| Compound | Space group | Theory | Result |
|---|---|---|---|
| TmIr2 | Fd-3m | PBEsol | density of states within about 0.4 eV of the Fermi level 2.926 states/eV per atom; spin polarisation near the Fermi level -74.41 %; largest spin moment on one atom 1.455 μB |
| CoNiW2P4 | P-3m1 | r²SCAN | density of states within about 0.4 eV of the Fermi level 0.298 states/eV per atom |